Formula & Symmetry & Theory & Result \\
\hline
NiPdO₄ & P2₁/c & HSE06 hybrid DFT & computed Eg (direct) 1.80 eV \\
BP, doped with 10^16.3 cm⁻³ Be, grown at 1100 °C with anion share 0.15 and 10^−3 bar of hydrogen, annealed at 1100 °C & - & VASP (PBEsol with hybrid band edges) & base-10 logarithm of the hole concentration per cm³ 16.28; supersaturation in energy terms -1.10 eV \\